Task: estimate the LDA on r2SCAN+rVV10 geometries result for an unsupported 5-cation-layer ZrO<sub>2</sub> (211) slab cleaved from the antipolar Pbca phase (orientation given for a 10.1 × 5.3 × 5.1 Å bulk cell, each surface carrying 8 adsorbed H<sub>2</sub>O per 91 Å²) (remark: the same calculation in r2SCAN+rVV10 missed its lab check).
Answer: γ<sub>surf</sub> (mean of both faces, relative to the crystal and free H2O at 0 K) -0.70 J/m² and reaction energy per H<sub>2</sub>O taken up by the bare film (negative if exothermic) -1.518 eV

Task: estimate the r2SCAN on r2SCAN+rVV10 geometries result for a free-standing (110) film of 8 cation layers cut from polar orthorhombic (Pmn21) HfO2 (indexed on a 3.4 × 5.1 × 3.8 Å cell, bare) (remark: not checked against measurements).
Answer: γ<sub>surf</sub> (mean of both faces) 1.41 J/m², energy above the bulk monoclinic (P21/c) polymorph 381.9 meV per cation, energy of the parent bulk crystal relative to the bulk monoclinic (P21/c) phase 125.0 meV per cation and vacuum-level difference ΔE<sub>vac</sub> between the two sides (absolute value) 0.01 eV